First-principles data

[DFT (PBE)] ZrSi2C3 (P63mc) (remark: doubtful): static relative permittivity = 18.0
[DFT (PBE)] GaAl3N4 (P-43m), +2% biaxial strain parallel to (001), zero out-of-plane strain: static relative permittivity = 9.6
[DFT (PBEsol)] ZrGeO4 (Cmmm), external pressure of 6 GPa: static relative permittivity = 22.6
[DFT-LDA] BaHI (P4/nmm): static relative permittivity = 9.4
[DFT (PBE)] Na2O (Fm-3m): static relative permittivity = 7.6 [experimental value: static permittivity 15 (at 450 MHz)]
[DFT (PBE)] antifluorite Rb2S (Fm-3m), -3% biaxial strain parallel to (001), zero out-of-plane strain: static relative permittivity = 5.9
[DFT (PBEsol)] HfZrO4 (Cmmm), under uniaxial strain of -0.8% in the [001] direction: static relative permittivity = 29.5 [experimental value: Hf0.5Zr0.5O2 (alloy, mixed orthorhombic/tetragonal): static permittivity 61 (298 K, 10 nm ALD film, oxygen-deficient (0.1 s ozone dose), 1 kHz, zero bias, small-signal capacitance)]
[DFT (PBEsol)] LaSc2S4Cl (P4/mmm) (remark: doubtful): static relative permittivity = 15.1
[DFT (PBEsol)] MgZnPI (P3m1), external pressure of 2 GPa (remark: doubtful): static relative permittivity = 12.5
[DFT (PBEsol)] SnSi3C4 (P-43m), -1% biaxial strain in the (111) plane: static relative permittivity = 11.5
[DFT (PBEsol)] α-Si3N4: static relative permittivity = 8.2 [experimental value: static permittivity 7.68 (α, CVD, at 35 GHz, density 3.15 g/cm3)]
[DFT (PBEsol)] NaNbO3 (Amm2): static relative permittivity = 217.0 [experimental value: NaNbO3 (perovskite, Pbcm): static permittivity 350]
[DFT (PBEsol)] MgZnO2 (R-3m), -4.5% biaxial strain parallel to (0001), zero out-of-plane strain: static relative permittivity = 11.7
[r2SCAN meta-GGA] SnSi7C8 (Pm): static relative permittivity = 10.4
[DFT-LDA] SrCaO2 (R-3m): static relative permittivity = 16.6
[DFT (PBE)] GeSi2N4 (Pm), external pressure of 20 GPa: static relative permittivity = 8.9
[DFT (PBE)] CaC2-type BaO2, (110) biaxial strain, ε = -1%: static relative permittivity = 17.8 [experimental value: unstrained BaO2 (I4/mmm): static permittivity 10.7 (298 K, at 2 MHz)]
[DFT (PBE)] matlockite-type BaFBr: static relative permittivity = 10.2
[r2SCAN meta-GGA] ZrSiC2 (P63mc), under uniaxial strain of -2.25% in the [0001] direction: static relative permittivity = 17.3
[DFT (PBE)] cristobalite-like BPO4: static relative permittivity = 4.9
[DFT (PBE)] MgInAlO4 (R3m): static relative permittivity = 9.2
[DFT (PBEsol)] Zn3SeTe2 (I-4m2), +2.4% uniaxial strain along [001], other dimensions held (remark: doubtful): static relative permittivity = 11.8
[DFT (PBE)] SnGeO4 (P-421m) (remark: doubtful): static relative permittivity = 16.1
[r2SCAN meta-GGA] NaYAsBr (R3m): static relative permittivity = 13.6
[DFT (PBEsol)] rock-salt AlN: static relative permittivity = 18.1 [experimental value: AlN (2H, P63mc): static permittivity 8.5]
[DFT (PBEsol)] ScSbO4 (I41/amd): static relative permittivity = 22.0
[DFT (PBEsol)] NaNO2 (Imm2), +1.6% uniaxial strain along [001]: static relative permittivity = 5.0 [experimental value: unstrained NaNO2 (Imm2): static permittivity 8]
[DFT (PBEsol)] MgCd2ZnS4 (P3m1): static relative permittivity = 8.7
[DFT (PBEsol)] SnSi5C6 (P31m): static relative permittivity = 11.3
[DFT (PBEsol)] InAlP2 (P-4m2), under uniaxial strain of +0.8% in the [001] direction: static relative permittivity = 12.1
[DFT (PBE)] GaAlP2 (P-4m2), in the GaAlAs2 lattice (remark: doubtful): static relative permittivity = 13.6
[DFT (PBEsol)] LiC (Immm), (010) biaxial strain, ε = +2%: static relative permittivity = 6.4